DFT results

| crystal | space group | system | method | remark | result |
|---|---|---|---|---|---|
| MgPb2SnTe4 | P2/m | neutral Mg-on-Pb antisite (Mg_Pb) (site 2 of 2), 32-atom cell, chemical potentials of the pure elements | HSE06 | doubtful: it includes the strain energy of another functional's geometry | defect formation enthalpy ΔHf -0.6 eV |
| LiSbO3 | R-3c | (11-20) surface plane, 5.2 Å slab | HSE06 | - | ionization potential (IP) 8.3 eV |
| Ca2NiTe4O10Cl2 | P-1 | - | HSE06 | - | lattice constant a 5.502 Å; b-axis length 7.185 Å; unit-cell parameter c 8.775 Å |
| InAl5N4P2 | Cm | - | PBEsol | - | lattice constant a 12.77 Å; b-axis length 3.374 Å; unit-cell parameter c 8.161 Å |